With r²SCAN+rVV10, we obtain for one HCl molecule on free-standing monolayer 1H-MoS2 with a vacancy of one Mo and all its six S neighbours (dissociated and chemisorbed) (remark: one such state, which may not be the lowest) a largest displacement of an atom of the sheet of 0.24 Å, a net spin moment of 2 μB, a size of the largest atomic moment that opposes the main one (in its PAW sphere) of 0.21 μB and a size of the largest atomic moment (in its PAW sphere) of 0.56 μB.